First-principles data

According to r2SCAN on HSE06 geometries, interstitial W in monoclinic HfO2 in P21/c (charge +1, spin 1/2, about C1 symmetry, nucleus: Hf with 7 O at 2.10 to 2.26 Å and 1 W at 2.84 Å, 2.84 Å from the atom with the most spin) has a spin-up minus spin-down electron count in the atom's Voronoi cell of 0.012 electrons.
According to DD-PBE0 on HSE06 geometries, substitutional Zn next to substitutional Zn in silicon (charge 0, spin 1, about D3d symmetry, nucleus: Si with 4 Si at 2.35 to 2.36 Å, 3.8 Å from the atom with the most spin, mean of 12 alike) (remark: the ground state is unsure; probably depends on the cell's size) has a spin-up minus spin-down electron count in the atom's Voronoi cell of 0.018 electrons.
According to DD-PBE0 on HSE06 geometries, As on Si's site next to interstitial O in alpha-quartz SiO2 in P3221 (charge 0, spin 1/2, about C1 symmetry, nucleus: Si with 4 O at 1.61 to 1.62 Å, 2.98 Å from the atom with the most spin) has a spin-up minus spin-down electron count in the atom's Voronoi cell of -0.003 electrons.
At the HSE06 level, interstitial Ta in beta-silicon nitride in P63/m (charge 0, spin 1/2, about S6 symmetry, nucleus: Si with 4 N at 1.74 to 1.76 Å, 2.76 Å from the atom with the most spin, mean of 6 alike) shows a spin-up minus spin-down electron count in the atom's Voronoi cell of 0.000 electrons.
At the PBEsol on HSE06 geometries level, C-site N next to a vacant Si site in 4H-silicon carbide in P63mc (4H polytype, charge 0, spin 3/2, on the hexagonal site of C and the quasi-cubic site of Si, about Cs symmetry, nucleus: Si with 4 C at 1.84 to 1.89 Å, 1.84 Å from the atom with the most spin, mean of 2 alike) (remark: a state with opposed spins is lower; not HSE06's ground state) shows a spin-up minus spin-down electron count in the atom's Voronoi cell of 0.014 electrons.
According to HSE06, Si-site B next to a vacant Si site in zinc-blende Si0.5Ge0.5 in F-43m (an ordered alloy, charge 0, spin 1/2, about Cs symmetry, nucleus: Si with 4 Ge at 2.40 to 2.41 Å, 2.41 Å from the atom with the most spin, mean of 2 alike) has a spin-up minus spin-down electron count in the atom's Voronoi cell of 0.046 electrons, an integrated s spin density inside the atomic PAW sphere of 0.001 electrons, a p contribution to the site's PAW-sphere spin magnetisation of 0.011 electrons and an integrated d spin density inside the atomic PAW sphere of 0.003 electrons.